Simulation summary

With MACE-MPA-0 (machine-learned potential), we obtain for Zn2ZrO4 [C2/m] a lowest Γ-point phonon frequency excluding acoustic modes (imaginary reported as negative) of 76.72 cm⁻¹.
With DFT (PBEsol), we obtain for Li2CdSiSeTe3 [Cm] a lowest Γ-point phonon frequency excluding acoustic modes (imaginary reported as negative) of 40.91 cm⁻¹.
With BEEF-vdW, we obtain for WSTe [R3m] a lowest Γ-point phonon frequency excluding acoustic modes (imaginary reported as negative) of 12.74 cm⁻¹.
Calculations on Y3AgGa2 [P4/mmm] with PET-OMat-S (machine-learned potential) yield a lowest Γ-point phonon frequency excluding acoustic modes (imaginary reported as negative) of 71.62 cm⁻¹.
With DFT (r2SCAN), we obtain for CsPbIrH6 [P3m1] a lowest Γ-point phonon frequency excluding acoustic modes (imaginary reported as negative) of 51.00 cm⁻¹, an average high-frequency dielectric constant of 4.588, a directionally averaged long-wavelength refractive index of 2.142 and a Δn (ne − no) of -0.444.
With DFT (r2SCAN), we obtain for Y2InCu3O6 [C2/m] (at 4 GPa) a lowest Γ-point phonon frequency excluding acoustic modes (imaginary reported as negative) of -27.50 cm⁻¹, an average high-frequency dielectric constant of 4.806 and a directionally averaged long-wavelength refractive index of 2.192.
With DFT (r2SCAN), we obtain for PbRuTeO6 [P312] ((0001) biaxial strain, ε∥ = +2%, ε⊥ = 0) a lowest Γ-point phonon frequency excluding acoustic modes (imaginary reported as negative) of 60.16 cm⁻¹.
Calculations on GeSSe [P-3m1] (at the lattice parameters of HfSSe) with r2SCAN+rVV10 yield a lowest Γ-point phonon frequency excluding acoustic modes (imaginary reported as negative) of 22.41 cm⁻¹.
With DFT (PBEsol), we obtain for BaZrN2 [P4/nmm] a lowest Γ-point phonon frequency excluding acoustic modes (imaginary reported as negative) of 73.13 cm⁻¹.
With PET-MAD-S 1.6 (machine-learned potential), we obtain for Mg2Cd3SSe4 [Imm2] a lowest Γ-point phonon frequency excluding acoustic modes (imaginary reported as negative) of 36.49 cm⁻¹.
With DFT (r2SCAN), we obtain for KMgTeI [P3m1] a lowest Γ-point phonon frequency excluding acoustic modes (imaginary reported as negative) of 42.57 cm⁻¹, a lattice thermal conductivity at 300 K, averaged over x, y and z of 1.496 W/mK, a κph(300 K) perpendicular to the c axis of 1.669 W/mK, a phonon thermal conductivity along the c-axis at 300 K of 1.148 W/mK and an average lattice thermal conductivity of the isotopically pure crystal at 300 K of 1.516 W/mK.
Calculations on Ti2NbSi2 [P4/mbm] with SevenNet-l3i5 (machine-learned potential) yield a lowest Γ-point phonon frequency excluding acoustic modes (imaginary reported as negative) of 112.2 cm⁻¹.
With HSEsol, we obtain for Al2In2PAsSb2 [Fmm2] (+2% uniaxial strain along [100], other dimensions held) a lowest Γ-point phonon frequency excluding acoustic modes (imaginary reported as negative) of 65.68 cm⁻¹.
With MACE-MPA-0 (machine-learned potential), we obtain for Ti3Ni2Ga [P4/mmm] a lowest Γ-point phonon frequency excluding acoustic modes (imaginary reported as negative) of 74.30 cm⁻¹.
Calculations on MoSSe [Pnma] with DFT (PBEsol) yield a lowest Γ-point phonon frequency excluding acoustic modes (imaginary reported as negative) of 95.61 cm⁻¹.
Calculations on MgMn3STe3 [Amm2] with DFT (PBEsol) (remark: not the ground state) yield a lowest Γ-point phonon frequency excluding acoustic modes (imaginary reported as negative) of 31.51 cm⁻¹.